Computed values

r2SCAN meta-GGA run on UBi2 in P4/nmm, (001) surface, 8.8 Å film (remark: not the ground state) finished: work function φ = 4.31 eV
vdW-DF3-opt1 run on MoNiAu2 in P4mm, (110) surface plane, t_film = 7.8 Å finished: work function φ = 5.06 eV
HSE06 hybrid DFT run on Hf2N (dihafnium nitride) in Pnnm, (001) surface plane, t_film = 4.8 Å finished: work function φ = 3.47 eV
DFT (PBEsol) run on Mn4GeS8 in F-43m, (001) surface plane, t_film = 4.6 Å finished: work function φ = 5.07 eV
DFT-LDA run on Sc6SiSe3S2 in C2/m, (010) surface plane, t_film = 16.8 Å finished: work function φ = 3.27 eV
DFT-LDA run on Sc4CSn2 in I4/mmm, (001) surface plane, t_film = 22.2 Å finished: work function φ = 3.88 eV
DFT (PBEsol) run on Hf2ZrCo3 in P4/mmm, (110) surface plane, t_film = 8.8 Å finished: work function φ = 3.96 eV
r²SCAN+SOC run on PdAuSn6Sb2 in C2, (100) surface, 17.4 Å film (remark: doubtful: the cells may differ in a second way, such as a distortion that only some of them made, so their differences needn't come from the stated change) finished: work function φ = 4.34 eV
BEEF-vdW run on Pt2Ni5Ga2 in C2/m, (110) surface plane, t_film = 13.5 Å finished: work function φ = 5.14 eV
BLYP run on Pd6AuZn2, (010) surface slab, ~11 Å thick ({001} of the parent tetragonal lattice), outermost Pd replaced by Pt finished: work function φ = 5.25 eV
DFT-LDA run on CdSn4Se5, (001) film, about 15 Å thick ({100} on the underlying cubic axes) finished: work function φ = 4.51 eV
vdW-DF3-opt1 run on HfAuCuIn, (110) surface slab, ca. 9 Å thick, outermost copper exchanged for zinc finished: work function φ = 4.53 eV
DFT-LDA run on Mn2B (dimanganese boride) in Fddd, (010) surface plane, t_film = 7.1 Å (remark: doubtful: the cells may be in different spin or electronic states, so their differences needn't come from the stated change) finished: work function φ = 4.54 eV
DFT (PBEsol) run on Ta2NbIn2Se6 in R32, (10-11) surface, 5.1 Å film (remark: doubtful) finished: work function φ = 4.40 eV
rev-vdW-DF2 run on Pd2AgSn in Fm-3m, (110) surface, 4.5 Å film finished: work function φ = 4.70 eV
HSE06 hybrid DFT run on Pd2Zn3Al2 in C2/m, (100) surface plane, t_film = 8.7 Å finished: work function φ = 4.42 eV
r2SCAN meta-GGA run on CrPdAs in P-62m, (10-10) surface, 5.6 Å film finished: work function φ = 4.57 eV
SG4 run on Ca4Se3 in R-3m, (10-11) surface plane, t_film = 10.6 Å (remark: doubtful: the cells may differ in a second way, such as a distortion that only some of them made, so their differences needn't come from the stated change) finished: work function φ = 3.62 eV
DFT (PBEsol) run on BaPt2CuGa4 in R-3m, (10-10) surface, 4.9 Å film finished: work function φ = 3.89 eV
r²SCAN+SOC run on PdBiAs in P213, (001) surface plane, t_film = 9.5 Å finished: work function φ = 4.52 eV
HSE06 hybrid DFT run on MgLa2Cu2 in P4/mbm, (101) surface, 5.2 Å film finished: work function φ = 2.64 eV
r2SCAN meta-GGA run on RuCo4Ni in Amm2, (110) surface plane, t_film = 5.3 Å finished: work function φ = 4.44 eV
DFT-LDA run on MgSc3In2, (10-10) film, about 9 Å thick ({211} on the underlying cubic axes), with Al for the outermost In finished: work function φ = 3.25 eV
r2SCAN meta-GGA run on YHf5N6 in C2/m, (010) surface, 9.6 Å film finished: work function φ = 3.35 eV